Task: estimate the rMS-RPBEl result for the (010) surface of SrAg2InGa (Imm2) (8.9 Å film) (remark: doubtful).
Answer: D(E) averaged from about 0.2 eV below to about 0.2 eV above E$_{F}$ 0.378 states/eV per atom

Q: What does PBEsol give for a neutral vacant antimony site (Vac$_\text{Sb}$) in ordered InAs$_{0.6}$Sb$_{0.4}$ (C2/m, No. 12) (30-atom cell, chemical potentials of the pure elements)?
A: The formation energy is 0.17 eV.